Calculated properties

When Pb3Cd2S3Te2 (R3m) (+3% uniaxial strain along [1-100], other dimensions held) is calculated with PBEsol, the calculated smallest direct gap is 0.789 eV.
We ran GW (G₀W₀@HSE06) on Ca3YNP2 (Immm) (+1.5% uniaxial strain along [001]) and found that its calculated smallest direct gap is 1.979 eV.
When GaIn$_3$TeSe$_2$S (P2/m, No. 10) (+2.25% shear deformation between [100] and [010]) is calculated with rev-vdW-DF2, the calculated smallest direct gap is 0.172 eV.
When Na$_2$SiSe$_3$ (Cmc2$_1$, No. 36) (under biaxial strain of -0.5% in the (001) plane) is calculated with r2SCAN, the calculated smallest direct gap is 2.874 eV.
When Cu2C2N2TeSe (P3m1) is calculated with HSE06, the calculated smallest direct gap is 2.279 eV and the median energy of the optical transitions is 6.090 eV.
We ran r2SCAN+D3(BJ) on C$_3$H$_3$BrO$_2$ (Cmc2$_1$, No. 36) (external pressure of 4 GPa) and found that its calculated smallest direct gap is 2.961 eV.
We ran HSE06 on InGa4P2As3 (Imm2) (-1% uniaxial strain along [010]) and found that its calculated smallest direct gap is 1.474 eV, its energy relative to the unstrained cell is 0.994 meV/atom and its uniaxial stress, positive in tension is 2.078 GPa.
When AgK$_2$Cs$_3$Sb$_2$ (R$\bar{3}$m, No. 166) (-3.6% equibiaxial strain in (10$\bar{1}$0), other strain components zero) is calculated with evGW0@PBEsol, the calculated smallest direct gap is 2.458 eV.